Calculated properties

| Crystal | Case | Theory | Remark | BE(Ti 2p3/2) relative to E_vac of the surface prior to adsorption (single-line experimental calibration) [eV] |
|---|---|---|---|---|
| anatase TiO2(001) hydroxylated to 4.7 terminal OH groups/nm² | surface Ti atom (bonded to 6 O; 1.5 Å below the adsorbate-free surface's top heavy atom) beside intact adsorbed trisilylamine, at a coverage of 0.78/nm² | r2SCAN ΔSCF on r2SCAN+rVV10 geometries | its lab check passed, but had no case like this; the real surface's full reconstruction is left out; its calibration, in a metal, may not carry over; less sure, as electrons probably drifted into a level that the hole pulls down; less sure for a transition metal in a compound | 463.31 |